* (10-11)-oriented Nb5Si3B surface [No. 193], top layer a half-occupied layer of Nb2B, then NbSi: DFT-r2SCAN surface relaxation Δz of the outer Nb atoms (relative to the slab center, outward positive) -0.29 Å, surface relaxation Δz of the outer B atoms (relative to the slab center, outward positive) 0.04 Å
* (011)-oriented Ba2SiP2 surface [No. 14], top layer Ba, then BaP: r²SCAN+rVV10 surface relaxation Δz of the outer Ba atoms (relative to the slab center, outward positive) -0.10 Å
* (100)-oriented Mg2RhZn surface [No. 63], top layer Mg, then RhZn: DFT-r2SCAN surface relaxation Δz of the outer Mg atoms (relative to the slab center, outward positive) -0.13 Å
* (010)-oriented Pb3ZrTi2O9 surface [No. 25], top layer a half-occupied layer of PbO, then TiO2, PbO and ZrO2: DFT-r2SCAN surface relaxation Δz of the outer Pb atoms (relative to the slab center, outward positive) -0.12 Å, surface relaxation Δz of the outer O atoms (relative to the slab center, outward positive) -0.16 Å
* (0001)-oriented Bi3Te4 surface [No. 166], top layer Te, then Bi: r²SCAN+rVV10 surface relaxation Δz of the outer Te atoms (relative to the slab center, outward positive) 0.03 Å
* (110)-oriented LaIr2B2C surface [No. 139], top layer a half-occupied layer of Ir, then LaB2C: DFT-r2SCAN surface relaxation Δz of the outer Ir atoms (relative to the slab center, outward positive) -0.18 Å
* (100)-oriented YMg5Rh6 surface [No. 65], top layer YMg5Rh6, then YMg5Rh6: DFT-r2SCAN surface relaxation Δz of the outer Y atoms (relative to the slab center, outward positive) 0.24 Å, surface relaxation Δz of the outer Mg atoms (relative to the slab center, outward positive) 0.02 Å
* (100)-oriented Ba3AsN surface [No. 12], top layer BaAs, then 2 Ba: r²SCAN+rVV10 surface relaxation Δz of the outer Ba atoms (relative to the slab center, outward positive) 0.01 Å, surface relaxation Δz of the outer As atoms (relative to the slab center, outward positive) -0.43 Å
* CrMnAl [I4mm], (110) surface, ending in CrMnAl over CrMnAl: DFT-r2SCAN surface relaxation Δz of the outer Al atoms (relative to the slab center, outward positive) 0.13 Å, surface relaxation Δz of the outer Mn atoms (relative to the slab center, outward positive) -0.02 Å, surface relaxation Δz of the outer Cr atoms (relative to the slab center, outward positive) -0.04 Å
* (0121)-oriented BaSrZn3 surface [No. 63], top layer Ba, then 2 Zn (out of Sr2Zn6), Ba, a half-occupied layer of Sr2Zn6, Ba, Sr2Zn4 (out of Sr2Zn6) and Ba: r²SCAN+rVV10 surface relaxation Δz of the outer Ba atoms (relative to the slab center, outward positive) -0.01 Å
* (01-15)-oriented delafossite YCuO2 surface [No. 166], top layer a half-occupied layer of YO2, then Cu: DFT-r2SCAN surface relaxation Δz of the outer Y atoms (relative to the slab center, outward positive) -0.28 Å
* natrotantite (Na2Ta4O11), (11-20) slab, top layer 2 O (out of TaO2), then a half-occupied layer of O, 2 Ta, 2 O, Ta (out of TaO2) and 2 O: DFT-r2SCAN surface relaxation Δz of the outer O atoms (relative to the slab center, outward positive) -0.03 Å
* Ho2O3 [Ia-3], (201) surface, ending in O over Ho, HoO2, 2 O and O: DFT-r2SCAN surface relaxation Δz of the outer O atoms (relative to the slab center, outward positive) -0.07 Å
* NaCr3O8 [C2/m], (001) surface, ending in half a plane of Na over O: r²SCAN+U surface relaxation Δz of the outer Na atoms (relative to the slab center, outward positive) -0.24 Å
* (114)-oriented La3Ag4Si4 surface [No. 71], top layer Si, then Si and LaAg: DFT-r2SCAN surface relaxation Δz of the outer Si atoms (relative to the slab center, outward positive) -0.11 Å
* (001)-oriented dithallium tritelluride surface [No. 15], top layer a half-occupied layer of Te, then Te and Tl: r²SCAN+rVV10 surface relaxation Δz of the outer Te atoms (relative to the slab center, outward positive) -0.14 Å
* (11-20)-oriented BaZn3ScGaO7 surface [No. 186], top layer a half-occupied layer of Zn2O4, then BaZnScGaO3: DFT-r2SCAN surface relaxation Δz of the outer Zn atoms (relative to the slab center, outward positive) -0.21 Å
* Ir2MnGa [Fm-3m], (111) surface, ending in half a plane of Ga over Ir: DFT-r2SCAN surface relaxation Δz of the outer Ga atoms (relative to the slab center, outward positive) -0.19 Å
* (0001)-oriented LaPd2In surface [No. 194], top layer a half-occupied layer of La, then Pd: DFT-r2SCAN surface relaxation Δz of the outer La atoms (relative to the slab center, outward positive) -0.33 Å
* La2AgSn2 [C2/m], (010) surface, ending in La2AgSn2 over La2AgSn2: DFT-r2SCAN surface relaxation Δz of the outer La atoms (relative to the slab center, outward positive) -0.12 Å, surface relaxation Δz of the outer Ag atoms (relative to the slab center, outward positive) -0.08 Å
* (10-10)-oriented Zr5AlPb3 surface [No. 193], top layer Pb, then Zr: DFT-r2SCAN surface relaxation Δz of the outer Pb atoms (relative to the slab center, outward positive) 0.07 Å
* (130)-oriented SrLaCuSe3 surface [No. 63], top layer Cu, then SrSe: r²SCAN+rVV10 surface relaxation Δz of the outer Cu atoms (relative to the slab center, outward positive) -0.53 Å
* Sc6PS5 [C2/m], (131) surface, ending in Sc6PS5 over Sc6PS5: DFT-r2SCAN surface relaxation Δz of the outer S atoms (relative to the slab center, outward positive) 0.11 Å, surface relaxation Δz of the outer P atoms (relative to the slab center, outward positive) 0.20 Å
* (010)-oriented FeMo3S4 surface [No. 2], top layer FeS, then S: DFT-r2SCAN surface relaxation Δz of the outer Fe atoms (relative to the slab center, outward positive) -0.99 Å, surface relaxation Δz of the outer S atoms (relative to the slab center, outward positive) 0.10 Å
* Sb3AsSe6 [P21/m], (10-2) surface, ending in Se over Se and SbAsSe3: r²SCAN+rVV10 surface relaxation Δz of the outer Se atoms (relative to the slab center, outward positive) 0.18 Å
* (0001)-oriented silver bismuth sulphide surface [No. 166], top layer a half-occupied layer of Ag, then S: DFT-r2SCAN surface relaxation Δz of the outer Ag atoms (relative to the slab center, outward positive) -0.65 Å
* (0001)-oriented β-hafnium chloronitride surface, top layer Cl, then Hf: r²SCAN+rVV10 surface relaxation Δz of the outer Cl atoms (relative to the slab center, outward positive) 0.00 Å
* CaGaN [P4/nmm], (100) surface, ending in CaGaN over CaGaN: DFT-r2SCAN surface relaxation Δz of the outer Ca atoms (relative to the slab center, outward positive) -0.08 Å, surface relaxation Δz of the outer Ga atoms (relative to the slab center, outward positive) 0.11 Å, surface relaxation Δz of the outer N atoms (relative to the slab center, outward positive) -0.23 Å
* (100)-oriented bcc elemental bismuth surface, top layer Bi, then Bi: r²SCAN+rVV10 surface relaxation Δz of the outer Bi atoms (relative to the slab center, outward positive) -0.07 Å
* SrTm2S4 [Pnma], (100) surface, ending in Sr over S: DFT-r2SCAN surface relaxation Δz of the outer Sr atoms (relative to the slab center, outward positive) -0.45 Å
* (001)-oriented LaRhSn2 surface [No. 63], top layer LaRhSn2, then LaRhSn2: DFT-r2SCAN surface relaxation Δz of the outer La atoms (relative to the slab center, outward positive) -0.29 Å, surface relaxation Δz of the outer Rh atoms (relative to the slab center, outward positive) -0.18 Å, surface relaxation Δz of the outer Sn atoms (relative to the slab center, outward positive) 0.15 Å
* (105)-oriented Ba2Zn3As2O2 surface [No. 139], top layer a half-occupied layer of O, then Zn: DFT-r2SCAN surface relaxation Δz of the outer O atoms (relative to the slab center, outward positive) -0.38 Å